Calculated properties

1. BiNSe2Th (space group P4/nmm): r2SCAN+rVV10 energy above hull 13 meV/atom, cohesive energy 5.14 eV/atom, density 8.22 g/cm³, formation energy with spin-orbit coupling -1.279 eV/atom